Calculated properties

formula	space group	case	functional	remark	E_form [eV]
tungsten molybdenum chromium carbide W4Mo3CrC8	Amm2, No. 38	neutral vacant Mo site (site 3 of 3), 32-atom supercell, referenced to the pure elements	DFT-PBEsol	-	6.2
intermetallic HfRh2Zn	Fm-3m, No. 225	neutral H interstitial defect, 32-atom supercell, referenced to the pure elements	r2SCAN+SOC	doubtful: it includes the strain energy of another functional's geometry	0.6
B1 NSc	-	neutral vacant N site, 32-atom supercell, Sc-rich conditions	MACE-MPA-0 (machine-learned potential)	-	-0.6
Sn4GeS4Se	Cm	neutral Ge interstitial, 30-atom cell, from the pure elements	DFT-HSE06	doubtful: it includes the strain energy of another functional's geometry	2.5
Rb2NaNbOF5	I4mm	neutral F vacancy (4-fold site), 30-atom cell, from the pure elements	DFT-r2SCAN	-	6.3
intermetallic Sc2ZrPd	P4/mmm, No. 123	neutral Sc-on-Zr antisite, 32-atom supercell, referenced to the pure elements	DFT-HSE06	doubtful: it includes the strain energy of another functional's geometry	0.1
intermetallic MgCe	Pm-3m, No. 221	neutral vacant Mg site, 32-atom supercell, Ce-rich conditions	PET-OMat-S (machine-learned potential)	-	1.4
CSi4	C2, No. 5	neutral vacant C site, 40-atom supercell, Si-rich conditions	rSCAN	doubtful: it includes the strain energy of another functional's geometry	2.8
intermetallic La8RuIrPt2	P2/m, No. 10	neutral Ir-on-Pt antisite, 24-atom supercell, referenced to the pure elements	DFT-r2SCAN	-	0.5
intermetallic Au9AgIn2	P4/mmm, No. 123	neutral vacant Au site (site 3 of 4), 24-atom supercell, referenced to the pure elements	DFT-PBEsol	-	0.4
PtGaSi	P4/nmm	neutral Pt-on-Si antisite, 24-atom cell, from the pure elements	DFT-HSE06	doubtful: it includes the strain energy of another functional's geometry	0.8
nickel gallium phosphide Ni7GaP2	I4/mmm, No. 139	neutral vacant Ni site (10-fold site), 50-atom supercell, referenced to the pure elements	MACE-MPA-0 (machine-learned potential)	-	0.9
C2N3VZr4	Imm2, No. 44	neutral vacant Zr site (site 4 of 4), 30-atom supercell, referenced to the pure elements	DFT-HSE06	doubtful: it includes the strain energy of another functional's geometry	3.4
intermetallic Y2AuZn5	P21/m, No. 11	neutral vacant Zn site (5-fold site), 32-atom supercell, referenced to the pure elements	TM	doubtful: it includes the strain energy of another functional's geometry	1.4
intermetallic RuCuAl4	P4/mmm, No. 123	neutral Cu-on-Ru antisite, 24-atom supercell, referenced to the pure elements	optB86b-vdW	doubtful: it includes the strain energy of another functional's geometry	0.2
intermetallic CaRhZn	C2/m, No. 12	neutral Rh-on-Zn antisite, 36-atom supercell, referenced to the pure elements	DFT-HSE06	doubtful: it includes the strain energy of another functional's geometry	-0.1
uranium palladium antimonide UPdSb2	P4/nmm, No. 129	neutral interstitial Pd, 32-atom supercell, referenced to the pure elements	mBEEF	doubtful: it includes the strain energy of another functional's geometry	-0.1
C2Mo3N2Ti	P3m1, No. 156	neutral vacant N site (next to 6 Mo), 32-atom supercell, referenced to the pure elements	PET-OMat-S (machine-learned potential)	-	2.1
RuNbO4	R-3m	neutral Nb-on-Ru antisite, 24-atom cell, from the pure elements	MS-B86bl	doubtful: it includes the strain energy of another functional's geometry	-4.5
rubidium sodium actinium iodide RbNa2AcI6	R3, No. 146	neutral vacant Na site (site 2 of 2), 30-atom supercell, referenced to the pure elements	DFT-HSE06	doubtful: it includes the strain energy of another functional's geometry	4.3
intermetallic NiCu2Zn3	P-3m1, No. 164	neutral Cu-on-Zn antisite (next to 7 Cu and 1 Ni), 36-atom supercell, referenced to the pure elements	DFT-r2SCAN	doubtful	0.3
nickel aluminum arsenide Ni5AlAs	P4/mmm, No. 123	neutral vacant Al site, 28-atom supercell, referenced to the pure elements	DFT-r2SCAN	-	4.4
indium gallium aluminum antimonide In2Ga3AlSb6	Pm, No. 6	neutral interstitial Sb, 24-atom supercell, referenced to the pure elements	DFT-HSE06	doubtful: it includes the strain energy of another functional's geometry	3.5
intermetallic Sr7Pd2Ag2	Imm2, No. 44	neutral vacant Ag site (8-fold site), 33-atom supercell, referenced to the pure elements	DFT-r2SCAN	-	0.6
La4PoTe3	Pm-3m	neutral La vacancy (next to 6 Te), 32-atom cell, from the pure elements	PET-MAD-S 1.6 (machine-learned potential)	-	1.3
AgIn2Te3I	P1	neutral In vacancy (next to 4 Te), 28-atom cell, from the pure elements	DFT-r2SCAN	doubtful: a missing or small moment may come from starting with too little spin, or none	3.3
6H-BaFeO3	P63/mmc, No. 194	neutral vacant O site (site 1 of 2), 30-atom supercell, referenced to the pure elements	DFT-r2SCAN	-	1.9
intermetallic Y3CoAl3Sn2	P31m, No. 157	neutral vacant Al site, 27-atom supercell, referenced to the pure elements	DFT-PBEsol	-	2.0
Ca5F2N4Nb	Amm2, No. 38	neutral interstitial Ca, 36-atom supercell, referenced to the pure elements	DFT (LDA)	doubtful: it includes the strain energy of another functional's geometry	1.0
Ge3NZr5	P63/mcm, No. 193	neutral Zr-on-Ge antisite, 36-atom supercell, referenced to the pure elements	DFT-HSE06	doubtful: it includes the strain energy of another functional's geometry	3.9
Cd2Zn3S2Se3	Cm	neutral S-on-Se antisite (next to 4 Zn), 30-atom cell, from the pure elements	DFT-PBEsol	-	-0.2
Hf3ZrC3N	Cm	neutral N vacancy (next to 3 Hf and 3 Zr), 48-atom cell, from the pure elements	MS0	doubtful: it includes the strain energy of another functional's geometry	3.1